Simulation summary

formula; space group; case; theory; remark; result; lab value
CsCl-type TiRu; -; at p = 5 GPa; DFT-PBEsol; -; "cell length a 3.024 Å; volumetric mass density 8.945 g/cc; mean nearest-neighbor separation 2.619 Å; shortest bond length from Ti to its first coordination sphere 2.619 Å; longest Ti–neighbour distance in the first coordination sphere 2.619 Å; ΔV/V -2.033 %"; TiRu (B2, Pm-3m) at ambient pressure: a = 3.067 Å
WVO4; P2/m, monoclinic; -; PBEsol+U; -; "DOS within ~0.4 eV of E_F 0.285 states/eV per atom; maximum local spin moment 1.919 μB"; -
FeRu; P4/mmm, tetragonal; uniaxial [100] strain of -0.5%; DFT-PBE; doubtful; lowest zone-center optical phonon frequency (negative if imaginary) 117.2 cm-1; -
Sr2TiSnO6; I4/m, tetragonal; uniaxial [001] strain of +3%; rev-vdW-DF2; doubtful; m_h* (harmonic average over directions) 2.092 m₀; -